DFT results

Mo4N3 [I4/mmm], (001) surface / r2SCAN meta-GGA (remark: perhaps lowered by a distortion) / E_surf 1.21 J/m2